{"formula": "K2PdHg2Cl8", "sg": "C2/m", "xc": "DFT (PBEsol)", "enthalpy of formation [eV/atom]": -1.1}
{"formula": "CSe2", "sg": "Pna21", "xc": "DFT (LDA)", "enthalpy of formation [eV/atom]": 0.9}
{"formula": "Fe2PdNi9", "sg": "P4/mmm", "xc": "DFT (PBEsol)", "enthalpy of formation [eV/atom]": 0.0}
{"formula": "MgZnGeO4", "sg": "Cm", "xc": "DFT (r2SCAN)", "enthalpy of formation [eV/atom]": -2.1}